Calculations on Heusler Ru2TaGa [Fm-3m] with GGA-PBE yield a density of 12.66 g/cm³, an energy above competing phases of -250 meV/atom, a cohesive energy of 6.62 eV/atom and a states at Fermi level of 0.04 per eV per atom.

Calculations on VCrB₄ [R3̄m] with r²SCAN yield a shear modulus of 256 GPa and a Young's modulus of 596 GPa.

Calculations on wurtzite MgTe [P63mc] with HSE yield a lowest optical vibration at Γ of 42 cm⁻¹ and a highest vibration at Γ, without the longitudinal shift of 263 cm⁻¹.

With r²SCAN, we obtain for Cr2P2O7 [C2/m] a formation energy of -2.25 eV/atom.